First-principles data

Formula; Space group; Case; Method; Result
TiTaSi4; F222; Ni_{Si} defect (14-fold site), 1/24 substitution; r2SCAN meta-GGA; "cell length a 4.805 Å; lattice parameter b 8.258 Å; lattice parameter c 8.585 Å; average distance from the impurity site to the 14 nearest atoms 2.789 Å; volume change per atom -0.051 %"
ordered TiSi0.5Ge0.5; P21/m; (010) surface, film thickness 3.6 Å; DFT (PBEsol); specific surface energy 1.9 J m⁻²